## rhombohedral Co3RhTe4Br4 (space group R3m, rhombohedral)
HISS results
harmonic mean of the directional hole effective masses: 0.744 mₑ